r2SCAN+rVV10 run on a-Si2N2O terminated by NH2 (1.7 nm⁻²), OH (3.4 nm⁻²) and NH (3.4 nm⁻²), In atom (bonded to 3 C, and to O of the surface) of intact adsorbed InMe3, coverage 0.85 per nm² (remark: one small patch, and a learned potential made the glass; the surface is metastable, as it has a lower form) finished: shortest In–C bond = 2.17 Å, maximum In–C bond length = 2.19 Å, r(In_ads–O_surf) = 2.37 Å, height above the topmost non-hydrogen atom of the adsorbate-free surface = 1.1 Å